compound & symmetry & case & method & theoretical minimum vertical band gap [eV] \\
\hline
Sn5S8Se2 & C2/m & sheet, 2 layers & rVV10 & 0.834 \\
KIrS$_{2}$ & - & (11$\bar{2}$0)-oriented film, about 11 Å thick (on the ordered crystal's own axes) & sX-LDA & 1.197 \\